According to r2SCAN meta-GGA, a Cu-for-Ti substitution in anatase TiO2 (total magnetization (μB): 3 for q = 0, 2 for q = -1) (remark: the same atoms are lower as another defect) has a configuration-coordinate difference ΔQ between the q = 0 and q = -1 equilibrium geometries of 2.12 amu^½ Å and a peak atomic displacement for the 0/-1 charge-state pair of 0.16 angstrom.

At the r2SCAN meta-GGA level, an Ag-for-In substitution in cubic In2O3 (6-fold O-coordinated In site, mean distance 2.19 Å, total magnetic moment 1 μB for q = +1 and 0 μB for q = 0, metastable configuration for q = +1) (remark: the host also self-traps holes; such barriers missed their lab check, and real ones can be far lower) shows a classical hole capture barrier at charge 0 from the configuration coordinate diagram of 0.01 eV and a Marcus hole-capture barrier, q = 0 of 0.01 eV.

According to ωB97M-V/SMD//B3LYP-D4, Si-O bond breaking by H2O, with assistance from H3PO4, in the water-solvated Si(OSiH3)F2-OSiH3 cluster model of SiO2 (3 added explicit waters, c(etchant) = 1 mol/L, along the associative path) (remark: this method missed its lab check) has an in vacuo electronic energy contribution to the free energy of activation at 25 °C of -63.1 kJ mol⁻¹, a solvation part of ΔG_act (continuum model, T = 25 °C) of 44.8 kJ mol⁻¹, a zero-point vibrational energy (ZPVE) contribution to the Gibbs energy of activation at 25 °C of 8.7 kJ mol⁻¹ and a thermal enthalpy term in the activation free energy at 25 °C of -4.8 kJ mol⁻¹.

According to rev-vdW-DF2, SiH3N(CH3)2 adsorbed on a silicon-terminated TaSi2(10-12) slab precovered with 7.9 bromine atoms per nm² (in-plane cell area 1.53 nm²) (remark: the surface itself rearranges; an adsorbed state may be short-lived; it may split as it lands; the layer has a lower arrangement that the search missed; may include a further rebuilding of the surface) has a r(C–N) within the adsorbate of 1.46 angstrom, a r(N–Si) within the adsorbate of 1.74 angstrom and a length of the longest Si-H bond within the adsorbed species of 1.50 angstrom.

At the transition-state theory on RPBE//r2SCAN+rVV10 level, the reaction RuO4 → RuO3* + O* (dissociative adsorption) on clean Rh(111) (A = 0.99 nm² per surface cell) (remark: r2SCAN+rVV10 missed its lab check on barriers; a barrierless path may exist; its electronic state is in doubt; r2SCAN+rVV10's magnetism here may be an artefact) shows a log10 k_ads→TS (k in s⁻¹) at 100 °C of 2.9, a log10 k_ads→TS (k in s⁻¹) at 200 °C of 5.0, a log10 k_ads→TS (k in s⁻¹) at 300 °C of 6.4 and a log10 k_ads→TS (k in s⁻¹) at 400 °C of 7.3.

At the HSE06 hybrid DFT level, a S–Ga defect pair (S_Si–Ga_Si) in Si (lowest-energy configuration for each charge state) shows a (+1/0) charge transition level above the VBM at -1.5% hydrostatic volume change of 0.944 eV, a (+1/0) charge transition level above the VBM at +1.5% hydrostatic volume change of 0.962 eV, a charge transition level ε(+1/0) relative to the VBM at -2% biaxial strain in the (001) plane, most favorable defect orientation of 0.805 eV, a charge transition level ε(+1/0) relative to the VBM at +2% biaxial strain in the (001) plane, most favorable defect orientation of 0.757 eV, an ε(+1/0) − E_VBM for the lowest-energy orientation under [110] uniaxial stress at -1% strain of 0.864 eV and an ε(+1/0) − E_VBM for the lowest-energy orientation under [110] uniaxial stress at +1% strain of 0.895 eV.

At the HSE06 hybrid DFT level, a Hf–Ca defect pair (Hf_Al–Ca_Al) in corundum (Al2O3) (charge +2, spin 1, about C1 symmetry, nucleus: O with 4 Al at 1.88 to 2.16 Å and 1 O at 2.13 Å, 7.15 Å from the atom with the most spin) shows a Fermi contact hyperfine coupling a_iso of ¹⁷O of -29.4 MHz, an A_dip(¹⁷O) (A∥ = A_iso + 2A_dip) of -39.4 MHz, a CQ(¹⁷O) of -8.17 MHz, an electric field gradient asymmetry parameter of 0.39, a spin-up minus spin-down electron count in the atom's Voronoi cell of 0.477 electrons and an integrated s spin density inside the atomic PAW sphere of 0.011 electrons.

According to r2SCAN with HSE06 band edges, a Rh-for-Ta substitution in orthorhombic Ta3N5 (occupying 8f with 6 N neighbours averaging 2.09 Å, Rh at -0.3 eV and Ta at -1.68 eV relative to the elemental phases) (remark: not checked against measurements) has a formation energy (charge +5, Fermi level at VBM) of 1.93 eV, a formation energy (charge +4, Fermi level at VBM) of 2.28 eV, a formation energy (charge +3, Fermi level at VBM) of 2.83 eV, a formation energy (charge +2, Fermi level at VBM) of 3.51 eV, a formation energy (charge +1, Fermi level at VBM) of 5.19 eV and a formation energy (charge -1, Fermi level at VBM) of 6.51 eV.

At the LAK on r2SCAN geometries level, InAs (F-43m) with Zr on 3.12% of the In sites (5.6×10²⁰ cm⁻³) (periodic array of neutral dopants, at the undoped r2SCAN+rVV10 lattice, site symmetry 222, no spin-orbit coupling) (remark: the same calculation in HSE06 missed its lab check; another form is close in energy, and other methods may prefer it; dopant states pin the Fermi level, so the carrier count is an estimate) shows a Burstein–Moss shift ΔEBM (undoped host, rigid bands, same electron concentration) of 0.376 eV, a m*e,opt of the undoped host in the RBA at matched carrier density of 0.0999 m₀ and an unscreened plasma energy Ep for an equal density of conduction electrons in the frozen band structure of the undoped crystal of 0.480 eV.

According to HISS, a F-for-O substitution in hexagonal La2O3 (6-fold La-coordinated O site, mean distance 2.73 Å, total magnetic moment 1 μB for q = 0 and 0 μB for q = -1, metastable configuration for q = -1) (remark: such values missed their lab check) has a reorganization energy in charge state 0, from the optimized geometry of charge state -1 of 0.76 eV, a SHR in charge state 0, from the geometry of charge state -1 of 23, a 1D effective phonon energy ħΩ, charge 0, 0/-1 CCD of 25 meV and a 1D effective phonon energy ħΩ, charge -1, 0/-1 CCD of 24 meV.

According to DLPNO-CCSD(T)/CBS//B3LYP-D4 plus ωB97M-V/SMD solvation, OH⁻-induced Si–Si cleavage of SiH(SiH3)2-SiH3 in water (cluster model for Si) (3 added explicit waters, c(etchant) = 1 mol/L, along the associative path) (remark: this method missed its lab check) has an overall free-energy barrier ΔG‡ (25 °C, largest climb from the reactants or any earlier minimum) of 63.8 kJ mol⁻¹ and a lg(k/s⁻¹) per bond from Eyring theory at 25 °C and c(etchant) = 1 mol/L of 1.6.

According to ωB97X-D3(BJ), the product-side complex in the gas-phase protolytic ligand exchange InF3 + PH3 → In(PH2)F2 + HF (S = 0) has a H-F bond distance (bond that forms during the reaction) of 1.00 angstrom and a Mayer bond order (MBO) of the H–F bond created during the reaction of 0.76.

At the r2SCAN meta-GGA level, P on Si's site with added H near the interface of HfO2 on Si(001) (3.1 Å into the Si from interface 1, the upper (001) face of Si against HfO2) (remark: one site in one model; its depth differs with its charge; not checked against measurements) shows an energy required to remove the H atom to a free neutral atom at fixed defect charge +1 of 1.11 eV, a binding energy Eb with respect to a free H atom (EF at the Si VBM, Eb > 0 if bound) of 3.07 eV, a binding energy relative to an isolated H atom with the Fermi level at Si midgap (positive = bound) of 2.69 eV and a BE relative to gas-phase atomic H (EC − EF = 0 in Si, positive = favorable binding) of 2.31 eV.

At the PBEsol ΔSCF on r2SCAN+rVV10 geometries level, a C atom (in C5H5; bonded to 2 C, and to Si of the surface) of reacted MgCp2 (turned into C10H10ClMg (with Cl from the slab, on Cl and Si)) on chlorine-passivated Si0.5Ge0.5(100)-2×1 surface (one Cl on each dimer atom) (0.82 nm⁻² coverage) (remark: not checked against measurements; one random arrangement of the alloy; other products may be lower; less sure, as electrons probably drifted into a level that the hole pulls down) shows a carbon 1s core-electron binding energy shift (ΔCEBE) relative to the C site bonded to H, 2 C and Mg in a free magnesocene molecule of -0.73 eV.

At the rev-vdW-DF2 level, CHCHCH on a NiSi(010) surface terminated by both Ni and Si atoms (indexed with b < a < c) (remark: this method missed its lab check) shows a formation energy referenced to gas-phase CH4 and H2 of 2.72 eV.

According to r2SCAN+rVV10//rev-vdW-DF2, loss of CH3 from adsorbed Al(CH3)3, giving Al(CH3)2* and CH3*, on Al-terminated Al3Ta(110) already carrying 3.6 N(CH3)2 per nm² (in-plane cell area 1.4 nm²) (remark: this method puts whole depositions too far uphill; it may split as it lands; the layer rearranges into a higher form than its reference, and a lower one may exist) has a reaction energy at infinite separation of the adsorbed species of -0.34 eV.

At the HSE06 on r2SCAN+rVV10 geometries level, monoclinic (P21/c) HfO2 with Si on 3.12% of the cation sites and Ti on 3.12% of the cation sites (stress-free, one quasi-random Hf30SiTiO64 cell) (remark: not checked against measurements) shows a calculated bandgap energy (counting any defect levels) of 4.68 eV.

At the HSE06 hybrid DFT level, polar orthorhombic (Pca21) HfO2 with La on 6.25% of the cation sites and V on 6.25% of the cation sites (fully relaxed, single Hf28La2V2O64 SQS) (remark: not checked against measurements) shows a mean electronic dielectric constant of 4.50.

At the r2SCAN on HSE06 geometries level, a Ti-for-Ga substitution in monoclinic Ga2O3 (defect charge 0, S = 1/2, Ga position (6 × O, d_avg = 2.00 Å), ~Cs point symmetry) shows a combined contribution of all gallium atoms to the net spin magnetisation of 0.04 electrons, a combined contribution of all oxygen atoms to the net spin magnetisation of 0.09 electrons and a combined contribution of all titanium atoms to the net spin magnetisation of 0.87 electrons.

According to r2SCAN meta-GGA, the (100) surface of IrO2 in P42/mnm (rutile-type structure, 18.0 Å slab, relaxed in the 1×1 cell, cut between atomic planes 0.53 Å apart, with O outermost on both sides, for the outermost O atom) (remark: r2SCAN probably overstates the clean faces' magnetism) has an atomic displacement along the outward surface normal from the bulk-truncated position of 0.07 angstrom, a displacement parallel to the surface from the ideal bulk site of 0.14 angstrom, a Bader effective charge Q of -0.79 e, a minimum O-Ir distance of 1.949 angstrom and a local magnetic moment of 0.24 μ_B.

According to r2SCAN ΔSCF on HSE06 geometries, an In atom (bonded to 5 O at 2.11 to 2.38 Å; 4.4 Å from the defect's centre; 0.7 Å into the amorphous Al2O3 from the interface) at an O vacancy with added H (charge +3; 3.4 Å into the amorphous Al2O3 from the interface) in a stack of amorphous InGaZnO4 capped with amorphous Al2O3 (remark: atoms' shifts narrowly missed their lab check; one small model of the interface; includes a wider rearrangement of the stack; atoms move off their sites; the passivant doesn't stay bonded at the defect) has an In 3d core-level shift relative to the same atom in the defect-free structure of 0.75 eV.

At the optB86b-vdW on r2SCAN geometries level, Rh solute in W in Pm-3n (remark: the same calculation in r2SCAN missed its lab check) shows a Q_int (equilibrium, from the most stable site) of 6.95 eV.

According to rev-vdW-DF2, the transition state for diffusion of Cl into the Si-terminated C49-TiSi2(021) surface (axes a < c < b, 1.2 Cl atoms/nm², between its most stable site up to 2.37 Å deep and that 2.37 to 4.73 Å deep) (remark: the real surface would probably be partly covered by its own adatoms; the saddle leads to a state with a displaced host atom) has a vertical offset of Cl above the highest atoms of the clean substrate of -4.67 angstrom, a nearest Cl–Si separation of 2.14 angstrom, a nearest Cl–Ti separation of 2.22 angstrom and a QTAIM charge of Cl of -1.03 e.

According to r2SCAN meta-GGA, a Zn atom (bonded to 4 O and 1 H; to 4 O without the defect; 1.81 Å from the defect) at interstitial H (charge -1; as H on metal; nearest metals Zn at 1.6 Å, Zn at 1.8 Å, Zn at 2.2 Å, Zn at 3.3 Å and Zn at 3.3 Å) in amorphous In-Zn oxide (In:Zn = 1:5) (remark: such values missed their lab check; a learned potential made the glass; usually not the lowest form at this charge; includes a lasting rearrangement of the glass) has a ⁶⁷Zn quadrupole coupling C_Q (eQV_zz/h) of 19.0 MHz and a quadrupolar asymmetry parameter ηQ of 0.87.

At the ωB97M-V/C-PCM//B3LYP-D4 level, aqueous H2O attack, assisted by H3PO4, on the Si-O bond of the Si(OH)3-OSi(CH3)3 cluster (silylated oxide or low-k film model) (1 M etchant, 3 more waters treated explicitly, associative channel, distinct from the lowest-lying path found) (remark: this method missed its lab check; a structure keeps a stray imaginary mode; the vibrations don't confirm a saddle) shows an overall free-energy barrier ΔG‡ (25 °C, largest climb from the reactants or any earlier minimum) of 95.5 kJ mol⁻¹.

According to HISS + transition-state theory with r2SCAN prefactors, vacant O site in amorphous In–Ga oxide (In:Ga = 3:1) (structure 5, 180 atoms per cell) (remark: a learned potential made the glass; not checked against measurements; corrected for the glass's own relaxation) has an Arrhenius activation energy of the defect diffusivity (q = +2, 100–400 °C) of 1.62 eV and a lg(D0 / cm² s⁻¹), charge state +2, Arrhenius fit over 100–400 °C of -0.9.

According to PBEsol ΔSCF on HSE06 geometries, an Al atom (bonded to 4 O at 1.80 to 1.88 Å; 1.9 Å from the defect's centre; 4.1 Å into the amorphous Al2O3 from the interface) at an O vacancy (charge +1; spin moment 1 μB; 4.4 Å into the amorphous Al2O3 from the interface) in a stack of amorphous Al2O3 on β-Ga2O3(-201) (remark: atoms' shifts narrowly missed their lab check; one small model of the interface; the glass has partly ordered; the mean of any spin-split line; the frozen core made Al's shifts 12% off in test molecules) has an Al 2p core-level shift relative to the same atom in the defect-free structure of 0.38 eV.

At the rev-vdW-DF2 level, the reaction SiH3Cl* → SiH2Cl* + H* on Co/Si-terminated CoSi(100) precovered with 1.3 iPr-amd per nm² (1.56 nm² cell, iPr-amd: N,N'-diisopropylacetamidinate) (remark: this method missed its lab check on clean surfaces' barriers) shows a reverse activation energy relative to the separately adsorbed products of 0.58 eV and an ETS relative to the gas-phase reactant of -1.38 eV.

According to RPBE on r2SCAN geometries, vacancy-mediated migration of Re in Ti3SiC2 in P63/mmc (occupying the Si lattice site, associated with a missing Si atom) (remark: the same calculation in r2SCAN missed its lab check; diffusion in real samples may be far faster) has a diffusion activation energy at the equilibrium vacancy concentration, bulk Si reference of 2.90 eV.

According to PBE0-D3(BJ) on r2SCAN+rVV10 geometries, the reaction Si-C + HCl → Si-Cl + H-C of one molecule with one Si-C bond in hydrogenated amorphous silicon carbonitride (SiCN:H) with 21% H (modelled as Si46N32C26H28) (at one 1.94 Å bond picked for a low transition state, with the attacked Si bonded to 2 N and 2 C, and the leaving C to 4 Si at angles of 85°, 91° and 134° to the bond) (remark: not checked against measurements; the glass is a bond-switching model; this glass's gap and easiest reactions may be those of defects) has an energy of the pre-reaction complex relative to the gas-phase molecule and the bare glass of -0.60 eV.

According to r2SCAN meta-GGA, Mg on Zn's site next to N on O's site in InGaZnO4 in P2/m (with its cations ordered, on the O site with 2 Ga + 2 Zn neighbours at a mean 2.03 Å, net spin 1 μB at charge 0 and 0 μB at charge -1) (remark: the pair isn't bound at some charges; this method missed its lab check) has an ε(−1/0) − Ev of 1.20 eV and an Ec − ε(−1/0) of 0.59 eV.

According to transition-state theory on r2SCAN+rVV10, a single Au adatom at a type-A step edge (square microfacet) of Os(0001) (remark: this method missed its lab check on barriers) has a terrace hopping rate per path at 25 °C of 3.4e+09 s⁻¹, a terrace hopping rate per path at 100 °C of 1.1e+10 s⁻¹ and a terrace hopping rate per path at 250 °C of 3.9e+10 s⁻¹.